Calculated properties

Compound & Space group & System & Theory & Remark & Result \\
\hline
cassiterite (SnO2) & - & Re on Sn's site & DD-RSH-CAM & - & distance from the Re atom to its nearest neighbour, O (charge +3) 1.85 Å; displacement of the Re atom from the lattice site (charge +3) 0.00 Å; distance from the Re atom to its nearest neighbour, O (charge +2) 1.88 Å; displacement of the Re atom from the lattice site (charge +2) 0.00 Å; distance from the Re atom to its nearest neighbour, O (charge +1) 1.94 Å; displacement of the Re atom from the lattice site (charge +1) 0.00 Å \\
HfO2 & Pca21 & Re on Hf's site & HSE06 hybrid DFT & - & distance from the Re atom to its nearest neighbour, O (charge +3) 1.76 Å; displacement of the Re atom from the lattice site (charge +3) 0.06 Å; distance from the Re atom to its nearest neighbour, O (charge +2) 1.82 Å; displacement of the Re atom from the lattice site (charge +2) 0.05 Å; distance from the Re atom to its nearest neighbour, O (charge +1) 1.95 Å; displacement of the Re atom from the lattice site (charge +1) 0.05 Å \\
wurtzite zinc oxide & - & Re-on-Zn substitution (Re$_{\mathrm{Zn}}$) & DD-RSH-CAM & this charge state isn't settled & distance from the Re atom to its nearest neighbour, O (charge +2) 1.85 Å; displacement of the Re atom from the lattice site (charge +2) 0.34 Å \\